First-principles data

rhombohedral SrY2Zr6N9 in R-3m was studied in r2SCAN, where its ρ_calc equals 6.63 g/cc, its formation energy with respect to competing phases equals 16 meV per atom, its E_coh per atom equals 6.71 eV/atom and its DOS at the Fermi level equals 0.19 per eV per atom.
monoclinic Ca2Zr3O8(1 0 0) surface in C2/m was studied in r2SCAN, where its ionization potential equals 4.6 eV.